Calculated properties

Task: estimate the harmonic transition-state theory on r2SCAN+rVV10//rev-vdW-DF2 result for the decomposition of surface-bound MoO$_2$Cl to surface-bound MoO$_2$ and chlorine adatom on Mo(321) (remark: the same calculation in rev-vdW-DF2 missed its lab check on barriers).
Answer: log10 of the forward rate constant in s⁻¹ (200 °C) 11.4, log10 of the forward rate constant in s⁻¹ (300 °C) 11.6, log10 of the forward rate constant in s⁻¹ (400 °C) 11.7 and log10 of the backward rate constant in s⁻¹ (300 °C, per site at unit coverages) 2.5